First-principles data

Calculations on P on N's site next to interstitial H in wurtzite GaN in P63mc (charge 0, spin 1/2, about Cs symmetry) with r²SCAN on HSE06 geometries (remark: this charge is never the stable one) yield a sum of Ga atomic spin populations of 0.26 electrons, a sum of H atomic spin populations of 0.35 electrons, a sum of N atomic spin populations of 0.24 electrons and a sum of P atomic spin populations of 0.15 electrons. Calculations on a Ga vacancy in indium gallium zinc oxide (InGaZnO$_4$) in P2/m (Ga and Zn ordered in rows, charge 0, spin 1/2, about C1 symmetry) with r²SCAN on HSE06 geometries (remark: the state is in doubt) yield a sum of Ga atomic spin populations of 0.00 electrons, a sum of In atomic spin populations of 0.01 electrons, a sum of O atomic spin populations of 0.97 electrons and a sum of Zn atomic spin populations of 0.02 electrons.